First-principles data

The etch step *RuO2 + *O → RuO3(g) (the Ru is an adatom, and takes O from the terrace) on Ru(10-10) with 1.1×10¹⁴ O/cm² on its terrace (in-plane supercell area: 0.92 nm2) was studied in r2SCAN+rVV10 (remark: its electronic state is in doubt; r2SCAN+rVV10's magnetism here may be an artefact; the saddle may be that of another motion), where its Ru-O separation at the saddle point (bond formed in the reaction) equals 3.01 Å, its Ru–O separation at the saddle point (shortest of 3 bonds broken in the reaction) equals 1.84 Å, its Ru–O separation at the saddle point (longest of 3 bonds broken in the reaction) equals 4.13 Å and its ν_imag of the transition state (lower bound) equals 114 1/cm.

The reaction RuO4 → RuO3* + O* (dissociative adsorption) on clean (111) surface of Ir (1.02 nm² simulation cell) was studied in r2SCAN+rVV10, where its R(Ru-O) in the transition-state geometry, bond broken equals 1.91 Å and its lower bound on the magnitude of the imaginary frequency at the transition state equals 56 1/cm.